Task: estimate the DFT (r2SCAN) result for La2Au3Ga (space group Pmm2).
Answer: imaginary part of the dielectric constant due to interband transitions at 3 eV 6.4 and imaginary part of the dielectric constant due to interband transitions at 5 eV 7.1

Task: estimate the DFT (r2SCAN) result for Cr$_{2}$Pd$_{9}$Sb (space group #123).
Answer: number of electrons in occupied 5p states per Sb atom 3.0 and occupied Sb 5p band center relative to the Fermi level -4.98 eV

Q: What does DFT (r2SCAN) give for Au$_{5}$BaSi$_{2}$ (space group #62)?
A: The shortest Au–Si distance is 2.42 Å and the shortest Ba–Au distance is 3.44 Å.

Q: What does r2SCAN+rVV10 give for Cu2CeBa2Se5 (space group C2/m)?
A: The electron density-of-states effective mass is 23 mₑ, the effective DOS N$_{c}$ (T = 300 K) is 2.7e+21 cm⁻³, the energy separation to the next conduction band is 0.00 eV, the hole eff. mass is 1.4 mₑ, the density of states effective mass of holes is 2.2 mₑ and the effective valence band density of states (300 K) is 8e+19 cm⁻³.

Q: What does DFT (r2SCAN) give for In$_{3}$Pd$_{13}$ (space group #38)?
A: The calculated band-gap energy is 0.0 eV.

Q: What does DFT (r2SCAN) give for B$_{2}$La$_{3}$N$_{3}$Rh$_{2}$ (space group #139)?
A: The imaginary part of the dielectric constant due to interband transitions at 0.5 eV is 4.5, the imaginary part of the dielectric constant due to interband transitions at 0.75 eV is 2.8, the imaginary part of the dielectric constant due to interband transitions at 1 eV is 2.4, the imaginary part of the dielectric constant due to interband transitions at 1.25 eV is 4.0, the imaginary part of the dielectric constant due to interband transitions at 1.5 eV is 5.0 and the imaginary part of the dielectric constant due to interband transitions at 2 eV is 9.0.

Task: estimate the r2SCAN+rVV10 result for C$_{10}$H$_{12}$S$_{4}$ (space group #2).
Answer: electron density-of-states effective mass 4.8 mₑ, effective DOS N$_{c}$ (T = 300 K) 2.6e+20 cm⁻³, energy separation to the next conduction band 0.19 eV, hole eff. mass 1.5 mₑ, density of states effective mass of holes 1.7 mₑ and effective valence band density of states (300 K) 5.6e+19 cm⁻³

Q: What does DFT (r2SCAN) give for V$_{8}$W$_{5}$ (space group #166)?
A: The distance between nearest vanadium atoms is 2.29 Å and the shortest V–W distance is 2.53 Å.

Task: estimate the DFT (r2SCAN) result for AgCa$_{2}$Cu$_{3}$Sb$_{4}$ (space group #115).
Answer: imaginary part of the dielectric constant due to interband transitions at 3 eV 18 and imaginary part of the dielectric constant due to interband transitions at 5 eV 6.6

Q: What does DFT (r2SCAN) give for CuIn$_{5}$LaPt (space group #44)?
A: The ΔE$_{f}$ is -0.5 eV atom⁻¹.

Q: What does DFT (r2SCAN) give for B$_{4}$VY (space group #191)?
A: The optical reflectivity R at 450 nm is 50 %, the optical reflectivity R at 550 nm is 53 %, the optical reflectivity R at 633 nm is 56 % and the optical reflectivity R at 650 nm is 56 %.

Q: What does DFT (r2SCAN) give for Ge$_{2}$In$_{3}$RuSc$_{3}$ (space group #189)?
A: The V$_{zz}$(Sc) is -2.11 ×10²¹ V/m², the (V$_{xx}$ − V$_{yy}$)/V$_{zz}$ at the Sc site is 0.48, the Sc quadrupolar coupling constant C$_{Q}$ (absolute value) is 11.2 MHz, the max. NQR freq. (Sc) is 2.34 MHz, the V$_{zz}$(Ru) is 4.11 ×10²¹ V/m² and the (V$_{xx}$ − V$_{yy}$)/V$_{zz}$ at the Ru site is 0.00.